First-principles data

r²SCAN gives NaPdAu (Imma) a magnetic moment of 0.00 μB per atom.
r2SCAN+rVV10 gives PdTeCl2 (P-1) a magnetic moment of 0.00 μB per atom.